Simulation summary

Within PBEsol on HSE06 geometries, a nearest-neighbor Al_{Ga}–N_{i} pair in wurtzite gallium nitride (charge +1, spin 1, about Cs symmetry, nucleus: Ga with 4 N at 1.92 to 1.95 Å, 4.56 Å from the atom with the most spin, mean of 2 alike) is found to have a quadrupole coupling eQVzz/h of ⁶⁹Ga of -6.92 MHz and a net spin on the atom (in its Voronoi cell) of 0.005 electrons.

A vacancy of Zn in InGaZnO4 (P2/m) (Ga and Zn ordered in rows, charge -1, spin 1/2, about Cs symmetry, nucleus: Ga with 5 O at 1.85 to 2.18 Å, 4.46 Å from the atom with the most spin, mean of 2 alike) was studied in r2SCAN on HSE06 geometries (remark: this charge is never the stable one), where its quadrupole coupling eQVzz/h of ⁶⁹Ga equals 13.7 MHz and its net spin on the atom (in its Voronoi cell) equals 0.000 electrons.

Within DD-PBE0 on HSE06 geometries, a nearest-neighbor C_{O}–H_{i} pair in beta-gallium(III) oxide (C2/m) (charge 0, spin 1/2, on the O site with 3 Ga at a mean 1.91 Å, about Cs symmetry, nucleus: Ga with 5 O at 1.94 to 2.08 Å and 1 C at 2.09 Å, 2.09 Å from the atom with the most spin, mean of 2 alike) (remark: this charge is never the stable one) is found to have a quadrupole coupling eQVzz/h of ⁶⁹Ga of -10.0 MHz and a net spin on the atom (in its Voronoi cell) of 0.054 electrons.